DFT results

NiV15Si8O56 (space group R3) / DFT (r2SCAN) / formation enthalpy: -2.47 eV/atom